Computed values

When monoclinic Cd2CoO3 (Cc) is calculated with DFT-r2SCAN (remark: not the ground state), the mean Co-site bond distance (CN = 4) is 1.961 Å.